Ta incorporated on the Hf sublattice next to Sr incorporated on the Hf sublattice in baddeleyite-type hafnium(IV) oxide (charge -2, spin 1/2, about C1 symmetry, nucleus: Ta with 7 O at 1.94 to 2.29 Å, part of the defect and with the most spin) was studied in DD-PBE0 on HSE06 geometries (remark: transition-metal guests' couplings missed their lab check; the orbital term is left out, and may be large; the isotropic part lacks core polarization), where its ¹⁸¹Ta anisotropic hyperfine parameter b (A∥ = a + 2b) equals -71.5 MHz.